{"formula": "Mn solute at the Σ9(221)[1-10] STGB in bcc Mo", "case": "one segregated atom for every 0.89 nm² of boundary", "xc": "DFT (PBEsol)", "remark": "only its sign in r2SCAN was checked against measurements", "Rice-Wang change in work of separation per solute atom, solute at its most stable site on either fracture surface (negative if embrittling) [eV]": 0.71}
{"formula": "Bi at the Σ13 (320)[001] STGB in fcc Cu", "case": "one segregated atom for every 0.69 nm² of boundary", "xc": "r2SCAN meta-GGA", "remark": "only its sign was checked against measurements", "Rice-Wang change in work of separation per solute atom, solute at its most stable site on either fracture surface (negative if embrittling) [eV]": -1.82, "change in work of separation per area, solute in the most favourable surface site on either side of the fracture [J m⁻²]": -0.42}
{"formula": "Mg at the coincidence interface of Rh(111) with Ta-terminated WC-type TaN(0001)", "case": "one solute atom per 1.00 nm², matched at 16:13 surface cells, rotated by 13.9°, TaN strained by 1.5% and 1.5%", "xc": "DFT (PBEsol)", "remark": "the same calculation in r2SCAN missed its lab check; an idealized interface, with no sites tried inside the TaN; the conductor would break within itself first", "Rice-Wang strengthening energy per solute atom (positive = strengthening, negative = embrittling), solute remaining on the TaN surface [eV]": 0.07}
{"formula": "In at the coincidence-site interface formed by Cu(111) and 3C-SiC(-1-1-1) with C termination", "case": "areal solute density 1/0.72 nm⁻², commensurate 13:9 surface cells, θ = 13.9°, ε(SiC) = -1.4%, -1.4%", "xc": "r2SCAN meta-GGA", "remark": "this method missed its lab check; an idealized interface, with no sites tried inside the SiC; includes a transfer of charge that parted faces wouldn't have", "Rice-Wang strengthening energy per solute atom (positive = strengthening, negative = embrittling), solute remaining on the SiC surface [eV]": -1.50, "solute effect on work of separation, ΔW_sep per unit area, solute on the SiC cleavage surface [J m⁻²]": -0.33}
{"formula": "Ti replacing W at the coincidence heterointerface of the tetragonal polymorph of WSi2, (110) face, and the N-terminated (111) face of TiN", "case": "areal solute density 1/0.71 nm⁻², commensurate 4:9 surface cells, θ = 0.2°, ε(TiN) = 1.2%, 0.4%", "xc": "DFT (PBEsol)", "remark": "the same calculation in r2SCAN missed its lab check; an idealized interface, with no sites tried inside the TiN; the fracture surfaces are metastable", "Rice-Wang strengthening energy per solute atom (positive = strengthening, negative = embrittling), solute remaining on the WSi2 surface [eV]": 0.82}
{"formula": "Ru-for-Cu substitution at the Al-terminated θ-CuAl2(001)‖TiN(001) coincidence interface", "case": "areal solute density 1/0.72 nm⁻², commensurate 1:4 surface cells, θ = 0°, ε(TiN) = 0.3%, 0.3%", "xc": "DFT (PBEsol)", "remark": "the same calculation in r2SCAN missed its lab check; an idealized interface, with no sites tried inside the TiN", "Rice-Wang strengthening energy per solute atom (positive = strengthening, negative = embrittling), solute remaining on the CuAl2 surface [eV]": 0.54}
{"formula": "Cl-on-Si substitution at the tetragonal-MoSi2(110)/Ru(0001) coincidence interface", "case": "one solute per 1.24 nm² of interface, lattice-matched at 7:19 surface cells with a 4.2° twist, mismatch strain of 1.6% and 1.3% taken up by Ru", "xc": "DFT (PBEsol)", "remark": "the same calculation in r2SCAN missed its lab check; an idealized interface, with no sites tried inside the Ru; the conductor would break within itself first", "Rice-Wang strengthening energy per solute atom (positive = strengthening, negative = embrittling), solute remaining on the MoSi2 surface [eV]": -2.75}
{"formula": "Cl at the Σ11 (113) symmetric tilt grain boundary about [1-10] in bcc W", "case": "one segregated atom for every 1.00 nm² of boundary", "xc": "RPBE", "remark": "only its sign in r2SCAN was checked against measurements", "ΔW_sep per solute atom (Rice-Wang), as-cleaved solute site, negative for embrittlement [eV]": -4.63}
{"formula": "substitutional Co on W sites at the (114)[1-10] symmetric tilt grain boundary of C11b-WSi2", "case": "one segregated atom for every 0.82 nm² of boundary", "xc": "RPBE", "remark": "not checked against measurements", "Rice-Wang change in work of separation per solute atom, solute at its most stable site on either fracture surface (negative if embrittling) [eV]": -0.29}
{"formula": "P at the coincidence interface of Cu(111) with N-terminated wurtzite AlN(000-1)", "case": "one solute atom per 0.72 nm², matched at 13:9 surface cells, rotated by 13.9°, AlN strained by -2.2% and -2.2%", "xc": "r2SCAN meta-GGA", "remark": "this method missed its lab check; an idealized interface, with no sites tried inside the AlN; the cell's two interfaces act on each other across the thin layer; the fracture surfaces are metastable; the conductor would break within itself first", "change in ideal work of separation per segregant atom, Rice-Wang thermodynamic model, segregant on the Cu fracture surface (negative if embrittling) [eV]": -1.20, "solute-induced change in work of separation, with the solute on the Cu side after fracture [J m⁻²]": -0.27}
{"formula": "germanium at the coincidence-lattice interface of rhodium (111) with the (0001) face of β-phase Si3N4", "case": "areal solute density 1/1.56 nm⁻², commensurate 25:3 surface cells, θ = 30°, ε(Si3N4) = 2%, 2%", "xc": "r2SCAN meta-GGA", "remark": "this method missed its lab check; an idealized interface, with no sites tried inside the Si3N4; the host has moments that may be an artifact; the fracture surfaces are metastable", "change in ideal work of separation per segregant atom, Rice-Wang thermodynamic model, segregant on the Rh fracture surface (negative if embrittling) [eV]": -0.07, "solute-induced change in work of separation, with the solute on the Rh side after fracture [J m⁻²]": -0.01}
{"formula": "W substituting for Si at the Σ5 (310)[001] symmetric tilt grain boundary in fluorite CoSi2", "case": "one solute atom per 0.89 nm²", "xc": "RPBE", "remark": "not checked against measurements; the fracture surfaces are metastable; the host has moments that may be an artifact", "ΔW_sep per solute atom (Rice-Wang), as-cleaved solute site, negative for embrittlement [eV]": 0.87}
{"formula": "substitutional Mn on the Ni site at the NiAl(110)/Ru(0001) coincidence interface", "case": "one solute per 0.93 nm² of interface, lattice-matched at 8:15 surface cells with a 30° twist, mismatch strain of -0.2% and -2.2% taken up by Ru", "xc": "DFT (PBEsol)", "remark": "the same calculation in r2SCAN missed its lab check; an idealized interface, with no sites tried inside the Ru; the conductor would break within itself first", "Rice-Wang strengthening energy per solute atom (positive = strengthening, negative = embrittling), solute remaining on the NiAl surface [eV]": 0.47}
{"formula": "Cu substituting for Si at the coincidence interface of tetragonal MoSi2(110) with Si-terminated 3C-SiC(111)", "case": "areal solute density 1/0.71 nm⁻², commensurate 4:9 surface cells, θ = 0.1°, ε(SiC) = -2%, -2.3%", "xc": "RPBE", "remark": "the same calculation in r2SCAN missed its lab check; an idealized interface, with no sites tried inside the SiC", "Rice-Wang strengthening energy per solute atom (positive = strengthening, negative = embrittling), solute remaining on the MoSi2 surface [eV]": -0.69}
{"formula": "Ta substituting for Al at the Σ3 (111)[1-10] symmetric tilt grain boundary in CsCl-type NiAl", "case": "one solute atom per 0.57 nm²", "xc": "DFT (PBEsol)", "remark": "not checked against measurements; the fracture surfaces are metastable", "ΔW_sep per solute atom (Rice-Wang), as-cleaved solute site, negative for embrittlement [eV]": 1.30}
{"formula": "Pd at the coincidence interface of Mo(110) with Ta-terminated WC-type TaN(0001)", "case": "one solute atom per 1.05 nm², matched at 15:14 surface cells, rotated by 0.4°, TaN strained by 1.4% and -0.7%", "xc": "RPBE", "remark": "the same calculation in r2SCAN missed its lab check; an idealized interface, with no sites tried inside the TaN", "Rice-Wang strengthening energy per solute atom (positive = strengthening, negative = embrittling), solute remaining on the TaN surface [eV]": -1.46}